crystal; symmetry; system; functional; remark; result
β-MgMoO4; C2/m; Ga substituting for Mg (site 2 of 2), 25% Ga; DFT (LDA); doubtful: the moment doesn't fit the electron count, so bands are partly filled on this k-mesh; "total magnetization of the cell 0.752 μB; largest single-site spin moment (m_max) 0.198 μB"
BaAu2AgGa; I-4m2; (100) surface plane, 8.9-Å-thick slab; r2SCAN+SOC; doubtful: it includes the strain energy of another functional's geometry; E_surf 0.8 J/m2